DFT results

LaLuF6 [C2/m]
functional: r2SCAN
formation energy: -4.38 eV per atom

vanadium tetrachloride (VCl4) [P2/m]
functional: r²SCAN+U+rVV10
formation energy: -1.23 eV per atom

CsIn2VS4 [I-42m]
functional: PBE
formation energy: -0.76 eV per atom

La2GaAlO6 [R-3]
functional: r2SCAN
formation energy: -3.29 eV per atom

Tl2Fe3O3(SO4)2 [P321]
functional: r2SCAN
formation energy: -1.46 eV per atom

Ag2RuOsO6 [Imma]
functional: r2SCAN
formation energy: -0.79 eV per atom

MgFe4MoO8 [P-1]
functional: r²SCAN+U
formation energy: -1.90 eV per atom

NiZr2S4 [Pm]
functional: r2SCAN
formation energy: -1.57 eV per atom

double perovskite Sr2LuTaO6
functional: r2SCAN
formation energy: -3.48 eV per atom

silver tetrachlorogallate (AgGaCl4) [P-1]
functional: rev-vdW-DF2
formation energy: -1.01 eV per atom

Mn4Co4N [I4/mmm]
functional: r2SCAN
formation energy: -0.16 eV per atom

ordered Cs1.5Li0.5CdSn [C2/m]
functional: r2SCAN
formation energy: -0.30 eV per atom